First-principles data

Crystal	Space group	System	Method	Remark	K0 [GPa]
MoCo5	Cmmm	-	r2SCAN meta-GGA	-	209
BeCu₃O₄	P4̄3m, cubic	-	DFT (PBEsol)	doubtful: the cell is unstable against strain in DFT	171
Pt₇Ge	Fm3̄m, cubic	-	DFT (PBEsol)	-	261
IrAu7	Fm-3m	-	DFT (PBEsol)	-	195
BaAg₂	Cmmm, orthorhombic	-	DFT (PBEsol)	-	42
Ba₃OS₂	P3̄m1, trigonal	P3m1-type order, 17% pairs of dissimilar atoms	SevenNet-l3i5 (machine-learned potential)	-	46
Fe₃Ni₅	Cmmm, orthorhombic	-	SevenNet-l3i5 (machine-learned potential)	-	209
C₆H₁₂N₂Te₄	P1̄, triclinic	-	PBEsol+D3(BJ)	-	22
CdGePSb	Pc, monoclinic	P1-type order, 50% pairs of dissimilar atoms	MACE-MPA-0+D3(BJ) (machine-learned potential)	-	43
CaSnAs₂O₈	C2/m, monoclinic	-	r2SCAN meta-GGA	-	65
I-Cu2WS4	I-42m	-	rev-vdW-DF2	-	30
Sn₇S₅Se₂	C2/m, monoclinic	-	DFT (PBEsol)	-	59